Computed values

1. Cs6TeSO8F2 (space group No. 216): PBEsol (remark: doubtful) direction-averaged hole mass mh (harmonic mean) 3.506 m_e
2. C6H8O4 (space group No. 1): rVV10 (remark: doubtful) direction-averaged hole mass mh (harmonic mean) 4.841 m_e
3. C8H26Al2N4 (space group No. 2), pressure: 6 GPa: GLLB-SC direction-averaged hole mass mh (harmonic mean) 3.177 m_e
4. lanthanum tantalum niobium oxide (La2TaNbO8) (space group No. 5), +0.8% (100) biaxial strain: SCAN (remark: doubtful) direction-averaged hole mass mh (harmonic mean) 1.834 m_e
5. magnesium aluminum cadmium sulfide (Mg2Al2CdS6) (space group No. 12): SCAN direction-averaged hole mass mh (harmonic mean) 0.669 m_e
6. MgK2Br2Cl2 (space group No. 139): PBEsol direction-averaged hole mass mh (harmonic mean) 1.697 m_e, modulus of rigidity (Hill average) 10.64 GPa, Young's modulus E in the Hill approximation 27.50 GPa, c11 45.62 GPa, c12 11.97 GPa
7. zinc blende beryllium monosulfide (space group No. 216), +2% (001) biaxial strain: TPSS direction-averaged hole mass mh (harmonic mean) 0.496 m_e
8. La4PdO7 (space group C2/m), -1.5% uniaxial strain along [100]: r2SCAN direction-averaged hole mass mh (harmonic mean) 1.995 m_e, total energy per atom referenced to zero strain 1.876 meV atom⁻¹, uniaxial stress (+ tensile, − compressive) -2.544 GPa
9. ZrHfSi2O8 (space group No. 8): r2SCAN direction-averaged hole mass mh (harmonic mean) 3.147 m_e
10. kyanite (Al2SiO5), -1.6% [100] uniaxial strain: r2SCAN+D4 direction-averaged hole mass mh (harmonic mean) 2.507 m_e
11. potassium lithium cadmium sulfide (KLiCdS2) (space group No. 12): LMBJ (remark: doubtful) direction-averaged hole mass mh (harmonic mean) 1.198 m_e
12. C5H3I2N (space group Fmm2), at 1 GPa: r2SCAN+D3(BJ) direction-averaged hole mass mh (harmonic mean) 0.885 m_e
13. ordered Ba0.8Ca0.2O (space group No. 87): BLYP direction-averaged hole mass mh (harmonic mean) 0.982 m_e
14. cinnabar (mercury(II) sulfide) (space group No. 154), pressure: 1 GPa: optPBE-vdW direction-averaged hole mass mh (harmonic mean) 1.270 m_e
15. cadmium lead selenide (CdPb4Se5) (space group No. 139), +1% (110) biaxial strain: PBEsol (remark: doubtful: the gap is so narrow that the bands may be inverted) direction-averaged hole mass mh (harmonic mean) 0.203 m_e
16. MgAt2 (space group No. 164): LDA direction-averaged hole mass mh (harmonic mean) 0.483 m_e
17. ZrS2O8 (space group No. 12): LDA (remark: doubtful: it relaxed to a cell whose proportions differ from the given one's by over 8%) direction-averaged hole mass mh (harmonic mean) 4.978 m_e
18. barium strontium zinc oxide (BaSr2Zn3O6) (space group No. 5): PBEsol direction-averaged hole mass mh (harmonic mean) 1.877 m_e
19. PbSrPBr (space group R3m): r2SCAN direction-averaged hole mass mh (harmonic mean) 0.837 m_e
20. Cd2Zn2SSeTe2 (space group No. 38), -1.6% (001) biaxial strain: PBEsol direction-averaged hole mass mh (harmonic mean) 0.142 m_e, total energy per atom referenced to zero strain 2.762 meV atom⁻¹, mean in-plane stress (negative in compression) -0.950 GPa
21. beta-cristobalite SiO2 (space group I-42d), -2.4% biaxial strain in the (100) plane: LDA (remark: doubtful) direction-averaged hole mass mh (harmonic mean) 4.746 m_e
22. Al3InAsSb3 (space group No. 38): r2SCAN direction-averaged hole mass mh (harmonic mean) 0.168 m_e, median ħω of optical transitions 3.898 eV
23. Ca3Mg6Sb2PAs3 (space group P31m): PBEsol direction-averaged hole mass mh (harmonic mean) 0.231 m_e
24. barium strontium lead oxide (BaSrPb4O6) (space group No. 38), with the lattice vectors of BaSrSn4O6: optB88-vdW direction-averaged hole mass mh (harmonic mean) 0.563 m_e